First-principles data

HSE06@PBE gives Si2GeN4 in P21/m (+2.4% shear strain between [100] and [010]) a computed bandgap energy of 5.0 eV.